* Cr3Si-type Nb3Rh, +2% equibiaxial strain in (111), other strain components zero: DFT-r2SCAN wavenumber of the lowest-lying optical phonon at the Brillouin zone centre (negative if imaginary) 101.7 cm-1
* W3MoS3Se5 (P3m1, trigonal), biaxially strained by -1% in the (0001) plane: r2SCAN+D3(BJ) (remark: without LO-TO splitting) maximum zone-center phonon frequency (no LO-TO splitting) 426 cm-1
* TaTi3Si4 (Pm, monoclinic): optB88-vdW average volume per atom 15.0 A^3/atom
* Ag2TeI6 (R-3): rVV10 wavenumber of the lowest-lying optical phonon at the Brillouin zone centre (negative if imaginary) 21.69 cm-1